{"formula": "Na2FeO2", "sg": "P-3m1, no. 164", "xc": "DFT-r2SCAN", "remark": "not the ground state", "formation energy per atom [eV per atom]": -1.35}
{"formula": "MgCd3S4", "sg": "C2/m, no. 12", "xc": "r2SCAN+rVV10+SOC", "formation energy per atom [eV per atom]": -1.02}